Calculated properties

When ZrSi2 in the amorphous state (melt-quenched) is calculated with PBEsol (remark: a learned potential made the glass), the Zr–Zr distance of closest approach is 2.94 angstrom, the shortest d(Zr–Si) is 2.55 angstrom and the Si–Si distance of closest approach is 2.29 angstrom.
When randomly placed Zr vacancies in Al3Zr (I4/mmm) (D023 structure, 5.8 per 100 lattice sites, or 23% of the Zr sites) is calculated with PBEsol, the closest Zr···Zr contact is 3.85 angstrom, the minimum interatomic distance r_min for Zr-Al pairs is 2.77 angstrom and the closest Al···Al contact is 2.65 angstrom.